Calculated properties

[HISS] S vacancy with added H near the interface of amorphous Al2O3 on monolayer MoS2, within 1L MoS2, 1.5 Å away from interface no. 1 (remark: one site in one model; the same calculation in HSE06 missed its lab check): CTL (0/-1) referenced to the VBM of single-layer MoS2 = 1.22 eV